r²SCAN gives O interstitial defect in amorphous In<sub>2</sub>O<sub>3</sub> (at a site where it rests at charge 0 as a peroxide ion, with O bonded to In at 2.23 Å, In at 2.31 Å, In at 2.49 Å, and O bonded to In at 2.16 Å, In at 2.43 Å, Fermi level at the conduction band minimum, against ½O2) (remark: a learned potential made the glass; not checked against measurements, and a related check on crystals missed; a single hole may be bound too weakly; one site in one model) a charged-state formation energy (q = -1) of 0.81 eV.
r²SCAN+rVV10//rev-vdW-DF2 predicts that Mo(CH<sub>2</sub>CHCH<sub>2</sub>)(CO)<sub>2</sub> on Mo(110) (remark: the same calculation in rev-vdW-DF2 missed its lab check) has a ΔE<sub>f</sub> [Mo(s), CH<sub>4</sub>(g), H<sub>2</sub>O(g), H<sub>2</sub>(g) reference] of 3.67 eV.
rev-vdW-DF2 gives AlH<sub>2</sub> adsorbed on RhAl(110) exposing both Al and Rh atoms (remark: this method missed its lab check) an E<sub>f</sub> relative to Al(s) and H<sub>2</sub>(g) of -1.48 eV.
optB88-vdW//rev-vdW-DF2 gives Hf(NH<sub>2</sub>)I<sub>2</sub> adsorbed on HfN(100) exposing both Hf and N atoms (remark: the same calculation in rev-vdW-DF2 missed its lab check) a ΔE<sub>f</sub> [Hf(s), HI(g), NH<sub>3</sub>(g), H<sub>2</sub>(g) reference] of -6.28 eV.
RPBE//rev-vdW-DF2 predicts that the Ru(CH<sub>3</sub>NC(CH<sub>3</sub>)NCH<sub>2</sub>) adsorbate on the Ru(10-15) slab (remark: the same calculation in rev-vdW-DF2 missed its lab check) has a ΔE<sub>f</sub> [Ru(s), CH<sub>4</sub>(g), NH<sub>3</sub>(g), H<sub>2</sub>(g) reference] of 4.68 eV.
r²SCAN+rVV10//rev-vdW-DF2 predicts that Ti_ads on C54-TiSi<sub>2</sub>(111) with Si termination and a preadsorbed Si areal density of 8.8 nm⁻² (A = 1.36 nm²) (remark: the same calculation in rev-vdW-DF2 missed its lab check on clean surfaces) has a formation energy relative to Ti(s) of -0.83 eV and a shift in adsorption energy vs. the clean surface (positive if weaker) of -0.45 eV.
r²SCAN predicts that a single F-for-O substitution in an amorphous oxide with cation composition In:Ga:Zn = 1:4:1 (O site, d(Ga–O) = 1.80, 1.81, 2.03 Å in the defect-free cell, E<sub>F</sub> = E<sub>CBM</sub>, chemical potentials from ½F<sub>2</sub> and ½O<sub>2</sub>) (remark: a learned potential made the glass; not checked against measurements; one site in one model) has a charged-state formation energy (q = +1) of -0.69 eV.
r²SCAN predicts that nitrogen incorporated in place of oxygen in an amorphous In-Ga-O network (In-to-Ga ratio of 1 to 1) (on O site, pre-defect bond distances 2.02 Å to Ga and 2.09/2.17/2.33 Å to In, E<sub>C</sub> − E<sub>F</sub> = 0, w.r.t. ½N<sub>2</sub> and ½O<sub>2</sub>) (remark: a learned potential made the glass; not checked against measurements, and a related check on crystals missed; a single hole may be bound too weakly; one site in one model) has a charged-state formation energy (q = 0) of 4.77 eV.
r²SCAN predicts that oxygen vacancy in amorphous In–Ga–Zn–O (In:Ga:Zn = 2:1:2) (site-averaged, E<sub>F</sub> at the CBM, relative to ½O<sub>2</sub>) (remark: a learned potential made the glass; not checked against measurements) has a charged-state formation energy (q = +2) of 2.67 eV.
RPBE//rev-vdW-DF2 predicts that Al(acac)(CH<sub>3</sub>) on the Al/Ni-terminated NiAl(110) surface (acac: acetylacetonate) (remark: the same calculation in rev-vdW-DF2 missed its lab check) has a ΔE<sub>f</sub> [Al(s), CH<sub>4</sub>(g), H<sub>2</sub>O(g), H<sub>2</sub>(g) reference] of 5.03 eV.
HSE06 (relaxed in HSE06) gives interstitial fluorine in amorphous indium gallium oxide (In:Ga = 1:2) (site-averaged, E<sub>F</sub> at the CBM, relative to ½F<sub>2</sub>) (remark: a learned potential made the glass; not checked against measurements) a charged-state formation energy (q = -1) of -3.21 eV.
HISS predicts that a-In-Ga-Zn-O (In:Ga:Zn = 2:1:1) containing an O_i defect (at a site where it rests at charge 0 as a peroxide ion, with O bonded to In at 2.25 Å, In at 2.38 Å, In at 2.43 Å, and O bonded to In at 2.27 Å, Ga at 2.34 Å, In at 2.47 Å, Fermi level at the conduction band minimum, against ½O2) (remark: a learned potential made the glass; not checked against measurements, and a related check on crystals missed; one site in one model; includes a lasting rearrangement of the glass) has a charged-state formation energy (q = -2) of -1.63 eV.
HSE predicts that an N vacancy near the interface, SiO<sub>2</sub> on Si<sub>3</sub>N<sub>4</sub> (3.1 Å into the a-Si<sub>3</sub>N<sub>4</sub> layer from interface 1, bonded to 3 Si, E<sub>F</sub> at E<sub>V</sub>(a-Si<sub>3</sub>N<sub>4</sub>), reference: N<sub>2</sub> molecules) (remark: one site in one model; a nearby site is lower; a lower state of another sort isn't counted; not checked against measurements) has a ΔH<sub>f</sub> (q = -2) of 10.55 eV.
r²SCAN+rVV10//rev-vdW-DF2 predicts that CH<sub>2</sub>OH adsorbed on IrAl(110) exposing both Al and Ir atoms (remark: the same calculation in rev-vdW-DF2 missed its lab check) has a ΔE<sub>f</sub> (vs. CH<sub>4</sub>(g), H<sub>2</sub>O(g), H<sub>2</sub>(g)) of 0.72 eV.
r²SCAN+rVV10//rev-vdW-DF2 gives Ni(CO) on Ni(111) (remark: the same calculation in rev-vdW-DF2 missed its lab check) a ΔE<sub>f</sub> [Ni(s), CH<sub>4</sub>(g), H<sub>2</sub>O(g), H<sub>2</sub>(g) reference] of 2.19 eV.
rev-vdW-DF2 gives cyclo[CH(SiI)CHCHCHCH] adsorbed on Si-terminated NiSi2(111) (remark: this method missed its lab check) a ΔE<sub>f</sub> [HI(g)/SiH<sub>4</sub>(g)/CH<sub>4</sub>(g)/H<sub>2</sub>(g) reference] of 3.87 eV.
RPBE//rev-vdW-DF2 gives CHCNH on Rh(111) (remark: the same calculation in rev-vdW-DF2 missed its lab check) a ΔE<sub>f</sub> (vs. CH<sub>4</sub>(g), NH<sub>3</sub>(g), H<sub>2</sub>(g)) of 3.73 eV.
rev-vdW-DF2 predicts that adsorbed Ir(CH<sub>2</sub>CHCH<sub>2</sub>)<sub>2</sub> on Ir(111) with preadsorbed CH<sub>3</sub>C at 3.7 per nm² (A = 1.61 nm²) (remark: this method missed its lab check on clean surfaces) has an E<sub>form</sub> (ref. Ir(s), CH<sub>4</sub>(g), H<sub>2</sub>(g)) of 5.40 eV.
HISS gives a single F-for-O substitution in an amorphous oxide with cation composition In:Ga:Zn = 3:1:1 (O site, d(In–O) = 2.09, 2.12, 2.15 Å in the defect-free cell, E<sub>F</sub> = E<sub>CBM</sub>, chemical potentials from ½F<sub>2</sub> and ½O<sub>2</sub>) (remark: a learned potential made the glass; not checked against measurements; one site in one model) a charged-state formation energy (q = +1) of -1.43 eV.
rev-vdW-DF2 predicts that CH<sub>3</sub>C(O)CHC(O)CHO on Cu(111) (remark: this method missed its lab check) has a ΔE<sub>f</sub> (vs. CH<sub>4</sub>(g), H<sub>2</sub>O(g), H<sub>2</sub>(g)) of 6.81 eV.
DD-PBE0 gives one added water molecule (whole or as two hydroxyls) in amorphous Ga-Zn oxide (Ga:Zn = 2:1) (at a site beside a void where it rests at charge 0 as two hydroxyls, with O bonded to Ga at 1.88 Å, Ga at 1.95 Å, and O bonded to Ga at 1.83 Å, Fermi level at the conduction band minimum, against water vapour) (remark: a learned potential made the glass; not checked against measurements, and a related check on crystals missed; without dispersion; one site in one model; includes a lasting rearrangement of the glass) a charged-state formation energy (q = 0) of -0.84 eV.
HSE predicts that interstitial-type H defect near the boundary of non-crystalline Hf<sub>0.5</sub>Zr<sub>0.5</sub>O<sub>2</sub> on non-crystalline SiO<sub>2</sub> (d = 0.1 Å from interface 1 into a-Hf<sub>0.5</sub>Zr<sub>0.5</sub>O<sub>2</sub>, bonding: 1 O (q = +1), 1 Hf (q = -1), E<sub>F</sub> = VBM of a-Hf<sub>0.5</sub>Zr<sub>0.5</sub>O<sub>2</sub>, reference: molecular H<sub>2</sub>) (remark: one site in one model; includes a wider rearrangement of the stack; not converged with the cell's size; not checked against measurements) has a ΔH<sub>f</sub> (q = -1) of 4.17 eV.
r²SCAN gives the hydrogen interstitial (H_i) in the vicinity of the Al<sub>2</sub>O<sub>3</sub>–4H-SiC(0001) interface (3.7 Å into the amorphous Al2O3 from interface 1, the Si face, (0001), of 4H-SiC against Al2O3, bonded to 1 O at charge +1, bonded to 2 Al at charge -1, Fermi level at the VBM of 4H-SiC, against H2 molecules) (remark: one site in one model; not checked against measurements) a ΔH<sub>f</sub> (q = 0) of 2.21 eV.
rev-vdW-DF2 predicts that Cu(CH3CH(CH2)NC(CH3)NCH(CH3)CH3) adsorbed on Al-terminated θ-CuAl2(001) (remark: this method missed its lab check) has a ΔE<sub>f</sub> [Cu(s), CH<sub>4</sub>(g), NH<sub>3</sub>(g), H<sub>2</sub>(g) reference] of 5.57 eV.